First-principles data

According to LAK on r2SCAN geometries, a Ga atom (bonded to 4 O; 3.61 Å from the defect) at interstitial H (charge -1; as a hydroxyl; nearest metals Ga at 2.4 Å, Zn at 2.5 Å, Zn at 2.5 Å, Zn at 2.9 Å and Ga at 3.1 Å) in a-InGaZnO₄ at a low density of 5.53 g/cm³ (remark: such values missed their lab check; a learned potential made the glass; it may ionize in a larger cell; metals trap two of the electrons, and in HSE06 such forms are almost never as stable as charge +1; includes a lasting rearrangement of the glass) has a nuclear quadrupole coupling constant C_Q of ⁷¹Ga of 7.4 MHz.